crystal, symmetry, functional, remark, surface energy [J/m2]
Mg₂Sn₂AsP₃(100) surface, "C2, No. 5", r2SCAN+rVV10, may be polar, 1.07